{"formula": "C12H11Br4NO2", "sg": "P21, No. 4", "xc": "r2SCAN+rVV10 shifted to the HSE06 gap", "refractive index at long wavelengths": 1.73, "electronic permittivity": 2.99, "refractive index at 589 nm": 1.75, "birefringence at long wavelengths": 0.044, "birefringence at 589 nm": 0.049, "Abbe number": 45}
{"formula": "PmGdO2I2", "sg": "P4mm", "xc": "r2SCAN+rVV10", "hole mass (in the ab plane) [m_e]": 0.65, "hole mass (along c) [m_e]": 2.6}
{"formula": "copper cobalt fluoride CuCoF5", "sg": "C2/c, No. 15", "xc": "r2SCAN+U", "field gradient Vzz (Cu) [×10²¹ V/m²]": -18.3, "field gradient's asymmetry (Cu)": 0.07, "quadrupole coupling size (Cu) [MHz]": 97.4, "highest NQR line (Cu) [MHz]": 48.7, "field gradient Vzz (Co) [×10²¹ V/m²]": 21.0, "field gradient's asymmetry (Co)": 0.12}
{"formula": "calcium yttrium sulfide CaY2S4", "sg": "Cmcm, No. 63", "xc": "r2SCAN meta-GGA", "nearest neighbours (Y–S) [Å]": 2.67, "nearest neighbours (Ca–S) [Å]": 2.77}
{"formula": "Zr-Rh-Pd-Zn compound Zr3Rh2PdZn3", "sg": "P-62m, No. 189", "xc": "r2SCAN meta-GGA", "mean interband ε2 from 800 to 2500 nm": 47}
{"formula": "thulium tin germanide TmSnGe", "sg": "Cmcm, No. 63", "xc": "r2SCAN meta-GGA", "width of hyperbolic range [eV]": 0.00, "mean interband ε2 from 800 to 2500 nm": 32}
{"formula": "Si2BAs", "sg": "I-42d, No. 122", "xc": "r2SCAN meta-GGA", "distance to the next valence band [eV]": 0.00}
{"formula": "Pt-Ag compound Pt5Ag3", "sg": "Amm2, No. 38", "xc": "r2SCAN meta-GGA", "plasma frequency [eV]": 4.77, "rms Fermi velocity [×10⁵ m/s]": 4.01, "resistivity times mean free path [×10⁻¹⁶ Ω m²]": 10.3, "lowest plasma frequency [eV]": 3.96, "highest plasma frequency [eV]": 6.01, "resistivity times mean free path along best axis [×10⁻¹⁶ Ω m²]": 6.68}
{"formula": "HfP2O7", "sg": "P-1, No. 2", "xc": "HSE06 hybrid DFT", "computed least direct gap [eV]": 7.47, "computed band gap with spin-orbit coupling [eV]": 7.27, "computed least direct gap with spin-orbit coupling [eV]": 7.43}
{"formula": "Sc-Ni-Al compound ScNi3Al2", "sg": "P6/mmm, No. 191", "xc": "r2SCAN meta-GGA", "width of hyperbolic range [eV]": 0.00, "mean interband ε2 from 800 to 2500 nm": 33}
{"formula": "C10H16MnO9S", "sg": "P21", "xc": "HSE06 hybrid DFT", "computed band gap [eV]": 4.41}
{"formula": "zinc-blende BePo", "sg": "F-43m, No. 216", "xc": "r2SCAN meta-GGA", "electron density of states mass [m_e]": 0.93, "effective density of conduction states at 300 K [per cm³]": 2.3e+19, "distance to the next conduction band [eV]": 0.87, "hole mass [m_e]": 0.37, "hole density of states mass [m_e]": 1.2, "effective density of valence states at 300 K [per cm³]": 3.4e+19}
{"formula": "C10H20I2N2O2Si2", "sg": "P21/c, No. 14", "xc": "r2SCAN+rVV10 shifted to the HSE06 gap", "onset of direct absorption at 1 per μm [eV]": 4.40, "computed onset above band gap [eV]": 0.01, "onset of direct absorption at 10 per μm [eV]": 4.89, "direct absorption at 589 nm [per μm]": 0.00, "efficiency of an ideal solar cell 0.5 μm thick by direct absorption [%]": 0.0}
{"formula": "BaCd2(PO4)2", "sg": "R-3, No. 148", "xc": "r2SCAN meta-GGA", "energy above hull [meV/atom]": 17, "cohesive energy [eV/atom]": 4.99, "density [g/cm³]": 5.36}
{"formula": "Mg3VBr8", "sg": "R-3m", "xc": "r2SCAN+U+rVV10", "net magnetic moment [μB per atom]": 0.00}
{"formula": "Co-Ir compound CoIr3", "sg": "Imm2, No. 44", "xc": "r2SCAN meta-GGA", "interband ε2 (0.5 eV)": 96, "interband ε2 (0.75 eV)": 64, "interband ε2 (1 eV)": 54, "interband ε2 (1.25 eV)": 47, "interband ε2 (1.5 eV)": 47, "interband ε2 (2 eV)": 41}
{"formula": "TiO(SeO4)", "sg": "Pnma, No. 62", "xc": "r2SCAN shifted to the HSE06 gap", "refractive index at long wavelengths": 1.89, "electronic permittivity": 3.59, "refractive index at 589 nm": 1.96, "birefringence at long wavelengths": 0.168, "birefringence at 589 nm": 0.201, "Abbe number": 19}
{"formula": "mercury technetium iodide Hg2TcI8", "sg": "C2/m, No. 12", "xc": "r2SCAN+rVV10", "formation energy [eV per atom]": -0.23}
{"formula": "titanium molybdenum germanide TiMoGe4", "sg": "Cmmm, No. 65", "xc": "r2SCAN meta-GGA", "volume [Å³ per atom]": 15.4}
{"formula": "barium aluminum antimonide Ba2AlSb2", "sg": "Ibam, No. 72", "xc": "r2SCAN+rVV10", "states at Fermi level with spin-orbit coupling [per eV per atom]": 0.56}
{"formula": "lithium lead zirconium fluoride Li2PbZrF8", "sg": "I-4, No. 82", "xc": "r2SCAN + spin-orbit coupling", "valence spin splitting [meV]": 1, "conduction spin splitting [meV]": 130}
{"formula": "Ni3VSeS3", "sg": "R3m", "xc": "r2SCAN meta-GGA", "mean spins with what they induce (Ni) [μB]": 0.97}
{"formula": "gold silicide AuSi", "sg": "C2/m, No. 12", "xc": "r2SCAN meta-GGA", "resistivity times mean free path along worst axis [×10⁻¹⁶ Ω m²]": 49.7}
{"formula": "Ca2Sc2CBi2", "sg": "I4/mmm, No. 139", "xc": "r2SCAN meta-GGA", "field gradient Vzz (Ca) [×10²¹ V/m²]": -2.62, "field gradient's asymmetry (Ca)": 0.00, "quadrupole coupling size (Ca) [MHz]": 2.59, "highest NQR line (Ca) [MHz]": 0.554, "field gradient Vzz (Sc) [×10²¹ V/m²]": -11.9, "field gradient's asymmetry (Sc)": 0.06}
{"formula": "lanthanum scandium selenide LaScSe3", "sg": "Pnma, No. 62", "xc": "r2SCAN + spin-orbit coupling", "valence spin splitting [meV]": 0.00, "valence spin splitting coefficient α [eV Å]": 0.00, "conduction spin splitting [meV]": 0.00, "conduction spin splitting coefficient α [eV Å]": 0.00}
{"formula": "Sr(OH)Br", "sg": "C2/m, No. 12", "xc": "r2SCAN meta-GGA", "electrons per atom (filled shells, O 2p)": 5.2, "band centre from the valence band top (filled shells, O 2p) [eV]": -1.60, "electrons per atom (filled shells, H 1s)": 0.3, "band centre from the valence band top (filled shells, H 1s) [eV]": -4.39, "electrons per atom (filled shells, Br 4p)": 5.8, "band centre from the valence band top (filled shells, Br 4p) [eV]": -0.93}
{"formula": "La-Mg-In compound LaMg2In2", "sg": "I4/mmm, No. 139", "xc": "r2SCAN meta-GGA", "volume [Å³ per atom]": 26.6}
{"formula": "FeSn3", "sg": "I41/acd", "xc": "r2SCAN meta-GGA", "bulk modulus [GPa]": 58}
{"formula": "Hf-Fe compound Hf5Fe3", "sg": "P4/mmm, No. 123", "xc": "r2SCAN meta-GGA", "resistivity times mean free path along worst axis [×10⁻¹⁶ Ω m²]": 29.3, "spin polarisation of current [%]": 62}
{"formula": "Fe-Cu-Al compound FeCu5Al2", "sg": "P4/mmm, No. 123", "xc": "r2SCAN meta-GGA", "colour CIELAB (L*)": 83, "colour CIELAB (a*)": 0.00, "colour CIELAB (b*)": 10, "colour CIELAB (C*)": 10}
{"formula": "HgWO4", "sg": "C2/c", "xc": "r2SCAN + spin-orbit coupling", "valence spin splitting [meV]": 0.00, "valence spin splitting coefficient α [eV Å]": 0.00, "conduction spin splitting [meV]": 0.00, "conduction spin splitting coefficient α [eV Å]": 0.00}
{"formula": "Nb-V-W-Ru compound NbVWRu", "sg": "F-43m, No. 216", "xc": "r2SCAN meta-GGA", "cohesive energy with spin-orbit coupling [eV/atom]": 6.34}